Calculated properties

We ran r²SCAN+rVV10 on the Y(0001)/single-layer MoSSe (S side down) junction and found that its unrelaxed work of adhesion is 2.193 J m⁻², its vertical distance between the monolayer and the surface is 2.207 Å, its work function Φ of the contact is 3.331 eV and its shift of the vacuum level caused by the 2D overlayer is 0.867 eV.
We ran DFT-HSE06 on Al_Si substitutional impurity at the CoSi2(001)∥Si(001) interface, half-monolayer Co structure (1.69·10¹⁴ at./cm²) (remark: an idealized interface; the same calculation in r2SCAN failed its lab check) and found that its electron Schottky barrier height is 0.84 eV and its Schottky barrier height for holes is 0.32 eV.